Simulation summary

Calculations on the reaction Hf(cyclo[CCHCHCHCH])(NH)Cl* → Hf(cyclo[CCHCHCHCH])(NH)* + Cl* on Hf/N-terminated HfN(100) with rev-vdW-DF2 yield a Hf-Cl distance in the transition state (breaking bond) of 3.40 Å, a magnitude of the transition state's imaginary frequency (rigid slab) of 67 cm-1, a net Bader charge on the adsorbate in the transition state of -1.30 e and a zero-point correction to the forward barrier of -0.02 eV.